Simulation summary

[hybrid DFT (HSE06)] diamond cubic Si (Fd-3m), C on Si's site, neutral: interatomic separation r(C-Si) for the 4 Si atoms closest to C = 2.02 Å, C–Si stretching force constant for the 4 nearest Si neighbors = 5.4 eV/Å²